Simulation summary

## 4H-silicon carbide, calcium substituting for silicon, 4H polytype, charge -1, spin 1/2, on the quasi-cubic site of Si, about Cs symmetry, nucleus: Si with 4 C at 1.85 to 1.89 Å, 4.44 Å from the atom with the most spin, mean of 2 alike
r2SCAN on HSE06 geometries results
remark: rough, as it's sensitive to the k-mesh; the isotropic part lacks core polarization
isotropic HFCC of ²⁹Si: -3.43 MHz
²⁹Si anisotropic HFCC A_aniso (A∥ = A_iso + 2A_aniso): -2.51 MHz

## diamond cubic silicon in Fd-3m, No. 227, platinum–sulfur complex (Pt(Si)–S(Si)), charge 0, spin 1, about C3v symmetry, nucleus: Si with 1 Pt at 2.32 Å and 3 Si at 2.34 to 2.36 Å, 2.32 Å from the atom with the most spin, mean of 3 alike
r2SCAN on HSE06 geometries results
remark: the ground state is unsure; sensitive to the k-mesh; rough, as it's sensitive to the k-mesh; the isotropic part lacks core polarization
isotropic HFCC of ²⁹Si: -58.3 MHz
²⁹Si anisotropic HFCC A_aniso (A∥ = A_iso + 2A_aniso): -9.29 MHz